Simulation summary

[phonons alone in r²SCAN, at 300 K] Zr3Be3Si2B (#189): electron MFP at 300 K from r²SCAN = 14.5 nm